Calculated properties

intact Zn–O bond near the amorphous Al2O3/amorphous InGa3Zn2O8 interface, 0.5 Å into the amorphous InGa3Zn2O8 from interface 2, total charge 0, reaction: Zn-O + H2 → Zn-H + H-O
functional: HISS
remark: one path at one site in one model; the H2 is bound to the site; not checked against measurements
backward barrier: 0.28 eV

interfacial Ge dangling bond (Si₂Ge back-bonds) at SiO2 on unstrained Si0.5Ge0.5(001), 0.9 Å into the Si0.5Ge0.5 from interface 1, total charge 0, reaction: Ge• + H2O → Ge-OH + H
functional: RPBE
remark: one path at one site in one model; the released atom ends up bonded, not free; the products have a lower arrangement; not checked against measurements
backward barrier: 0.36 eV
reaction energy (negative = exothermic): 0.51 eV

Ga dangling bond with two As and one O back-bond near the Al2O3/Ga-terminated GaAs(001) interface, 0.8 Å into the GaAs from interface 1, the upper cation-terminated (001) face of GaAs against Al2O3, total charge 0, reaction: Ga• + H2O → Ga-OH + H
functional: HSE
remark: one path at one site in one model; the released atom ends up bonded, not free; an end point may not be fully relaxed; more than one step, with one saddle converged; the products have a lower arrangement; not checked against measurements
backward barrier: 0.37 eV

(2×1) Si(100) with H on every dimer atom, one each, etch step (*Si)2(*SiH)SiF + HF(g) + NH3(g) → (*Si)2SiF2 + *SiH2 + NH3(g) (HF breaking the Si-Si dimer bond, with NH3 as the proton's relay), periodic surface cell, 1.18 nm² in area
functional: r2SCAN+rVV10
remark: this method missed its lab check on barriers; a higher saddle may lie on the way; the saddle covers only a later part of the step; the saddle covers only part of the step
backward barrier from the adsorbed product state: 1.21 eV

amorphous SiO2 with a surface OH concentration of 4.1 per nm², reaction O-H* + SiH2(NEt2)2 → O-SiH2(NEt2)* + HNEt2 (first ligand exchange), slab model with a 1.45 nm² lateral cell
functional: r2SCAN+rVV10
remark: this method missed its lab check on barriers; a higher saddle may lie on the way; one patch of a glass that a learned potential made; the by-product is still bonded
backward barrier from the adsorbed products: 0.17 eV

Si dangling bond with mixed Ge/O/Si backbonding near the interface of a HfO2/SiO2 stack on Si0.75Ge0.25(001) pseudomorphic to Si, 0.6 Å into the Si0.75Ge0.25 from interface 1, the upper (001) face of Si0.75Ge0.25 against SiO2, total charge 0, reaction: Si• + H2S → Si-SH + H
functional: HISS
remark: one path at one site in one model; the released atom ends up bonded, not free; an end point may not be fully relaxed; more than one step, with one saddle converged; the path dips below its end; not checked against measurements
backward barrier: 0.33 eV

a regular O atom near the interface of amorphous HfO2 on amorphous In2O3, 4.2 Å into the amorphous In2O3 from interface 2, total charge +1, reaction: O-H → H on another O, sought towards the channel's middle
functional: r²SCAN
remark: one path at one site in one model; an end point may not be fully relaxed; may include a change elsewhere in the stack; the path dips below its end; not checked against measurements
backward barrier: 0.60 eV

a Si dangling bond (backed by two Si and one O) near the interface of Al2O3 on Si(001), 0.6 Å into the Si from interface 2, the lower (001) face of Si against Al2O3, total charge +1, reaction: Si-H → bare Si + H in a nearby bond
functional: HISS
remark: one path at one site in one model; the same calculation in HSE06 missed its lab check
backward barrier: 0.73 eV

an O vacancy near the interface of amorphous ZrO2 on amorphous SiO2, 2.0 Å into the amorphous ZrO2 from interface 1, total charge +1, reaction: H in the O vacancy → the vacancy + H on a nearby anion
functional: HISS
remark: one path at one site in one model; the products have a lower arrangement; not checked against measurements
backward barrier: 0.59 eV
reaction energy (negative = exothermic): 2.42 eV

O dangling bond (backed by one Si) near the interface of SiO2 on Si(001), 3.8 Å into the amorphous SiO2 from interface 1, total charge 0, reaction: O-H + H′2 → O-H′ + HH′
functional: r2SCAN+rVV10
remark: one path at one site in one model; the same calculation in HSE06 missed its lab check
backward barrier: 2.78 eV

a Ge dangling bond (backed by three Ge) near the interface of GeO2 on Ge(001), 1.5 Å into the Ge from interface 2, total charge 0, reaction: Ge• + HF → Ge-F + H
functional: RPBE
remark: one path at one site in one model; the released atom ends up bonded, not free; more than one step, with one saddle converged; not checked against measurements
backward barrier: 0.54 eV

a-HfO2/a-In3GaZn2O8 interface with a nearby oxygen vacancy, 6.3 Å into the amorphous In3GaZn2O8 from interface 2, total charge +2, reaction: H in the O vacancy + H on a nearby anion → the vacancy + H2
functional: r²SCAN
remark: one path at one site in one model; the products have a lower arrangement; not checked against measurements
backward barrier: 0.03 eV
reaction energy (negative = exothermic): 1.39 eV

otherwise clean Si(001)-(2×1) with one subsurface C atom directly below the reaction site, reaction SiH2Cl* → SiHCl* + H* (decomposition of an adsorbed fragment; the group's H moves to a surface Si atom that is three or more bonds from its site, and its Si atom bonds to a surface Si atom that is two bonds from its site) at the two atoms of one dimer (Si-SiH2Cl and Si-Cl), slab model with a 2.36 nm² lateral cell
functional: r2SCAN+rVV10
remark: this method missed its lab check on barriers; other bonds change too
reverse activation barrier Ea(rev): 2.16 eV

O vacancy near the interface of amorphous Al2O3 on cubic bixbyite In2O3(001), 1.2 Å into the amorphous Al2O3 from interface 1, total charge +2, reaction: H in the O vacancy + H on a nearby anion → the vacancy + H2
functional: HSE
remark: one path at one site in one model; not checked against measurements
backward barrier: 0.44 eV

bare MgO(100), etch step *MgF + HF(g) → *MgF-F + H (on 1 O) (HF splitting its H-F bond; once the site has reacted with 1 HF), 1.41 nm² cell
functional: RPBE//r2SCAN+rVV10
remark: not checked against measurements; a lower path may exist; the product isn't quite the equation's; the saddle may be that of another motion
reverse barrier (from the adsorbed state): 0.46 eV

a Si dangling bond (backed by three Si) near the interface of HfO2/SiO2 on Si(001), 0.4 Å into the Si from interface 1, the upper (001) face of Si against SiO2, total charge +1, reaction: Si-H + H on an anion → bare Si + H2
functional: r²SCAN
remark: one path at one site in one model; the products have a lower arrangement; the same calculation in HSE06 missed its lab check
backward barrier: 0.84 eV

clean Ge(001)-(2×1) surface, reaction SiH3CH3(g) → SiH2CH3* + H* (dissociative adsorption; SiH2CH3 goes to the Ga atom and H to the Ge atom) at the two atoms of one dimer (bare Ge and bare Ga), slab model with a 2.56 nm² lateral cell
functional: HSE06-D3(BJ)//r2SCAN+rVV10
remark: r2SCAN+rVV10 missed its lab check on barriers; one fragment hasn't reached its own site; other bonds change too
reverse activation barrier Ea(rev): 0.31 eV

a Si dangling bond (backed by three N) near the interface of Si3N4 on the polar faces of Al0.25Ga0.75N, 1.0 Å into the amorphous Si3N4 from interface 2, the N face, (000-1), of Al0.25Ga0.75N against Si3N4, total charge 0, reaction: Si• + H2 → Si-H + H
functional: r²SCAN
remark: one path at one site in one model; the products have a lower arrangement; not checked against measurements
backward barrier: 0.13 eV
reaction energy (negative = exothermic): 0.44 eV

non-crystalline Si3N4 with areal densities of 4.3 fluorine atoms/nm² and 4.3 NH groups/nm², etch step (*N)3SiF + HCl(g) → (*N)2SiClF + *NH (HCl breaking the Si-N back bond), attack on the 1.77 Å bond of the Si with pre-reaction bonds to F (1.58 Å) and N (1.73, 1.77, 1.80 Å), in a cell of 1.16 nm²
functional: rev-vdW-DF2//r2SCAN+rVV10
remark: r2SCAN+rVV10 missed its lab check on barriers; a higher saddle may lie on the way; its edge-sharing tetrahedra may be unusually reactive; one patch of a glass that a learned potential made; one site of one small amorphous model; the saddle covers only a later part of the step; the saddle covers only part of the step; the surface is metastable, as it has a lower form
backward barrier: 0.39 eV

clean tetragonal SrTiO3(001) with TiO2 as the outermost layer, etch step NF3(g) → F (on 1 Ti) + NF2 (on 1 Ti), where the NF2 is held only through its F, with no bond from its N to the surface (NF3 breaking its N-F bond), periodic surface cell, 1.21 nm² in area
functional: r2SCAN+rVV10
remark: not checked against measurements; a far lower form of the product probably exists
barrier height for the reverse reaction: 1.13 eV

Al(111) with 3.6 I per nm² on its terrace, etch step *AlI + *I → AlI2(g) (the Al is an adatom, and takes I from the terrace), 1.10 nm² cell
functional: rev-vdW-DF2//r2SCAN+rVV10
remark: not checked against measurements; another form of the site takes a further ligand with no barrier; other bonds change too; the saddle may be that of another motion
backward barrier from the adsorbed product state: 0.29 eV

otherwise clean Si(001)-2×1, with its top layer of Ge, reaction BH* → B* + H* (decomposition of an adsorbed fragment; the group's H moves to a surface Ge atom that is two bonds from its site) bridging the two atoms of one dimer (Ge and Ge), 2.36 nm² cell
functional: r2SCAN+rVV10
remark: this method missed its lab check on barriers; other bonds change too
reverse activation barrier Ea(rev): 1.62 eV

•C≡Si3 defect near the interface of SiO2 on polar-face 4H-SiC in model 4, 0.8 Å into the 4H-SiC from interface 2, the C face, (000-1), of 4H-SiC against SiO2, total charge 0, reaction: C• + H2 → C-H + H
functional: r2SCAN+rVV10
remark: one path at one site in one model; the products have a lower arrangement; the same calculation in HSE06 missed its lab check
backward barrier: 0.45 eV

single O vacancy near where Al2O3 meets the As-terminated (001) face of In0.5Ga0.5As, 1.0 Å into the amorphous Al2O3 from interface 1, the upper As-terminated (001) face of In0.5Ga0.5As against Al2O3, total charge 0, reaction: the O vacancy + H2 → 2 H on its cations
functional: HISS
remark: one path at one site in one model; the products have a lower arrangement; not checked against measurements
backward barrier: 1.54 eV
reaction energy (negative = exothermic): -0.84 eV